{"compound": "rhombohedral ordered Cd₀.₅Hg₀.₅Te", "space_group": "R3m, #160", "method": "Stillinger-Weber (force field)", "V/N [Å³/atom]": 34}